First-principles data

At the r2SCAN+rVV10 level, Ba2LaInSe5 (Cmc21) shows a ΔE for Se(s) release of 1.37 eV atom⁻¹ and a mass fraction released as Se in the first step of 12.8 %.
At the r2SCAN level, BaCuN (P42/mmc) shows a total magnetic moment per atom of 0.00 μB per atom.